When NaO4I in #88 is calculated with PW91, the lowest optical phonon at the zone centre (negative if imaginary) is 79.70 cm⁻¹. When 2H-SiC in P63mc (+0.75% biaxial strain in the (0001) plane) is calculated with GFN1-xTB (tight binding), the lowest optical phonon at the zone centre (negative if imaginary) is 231.3 cm⁻¹.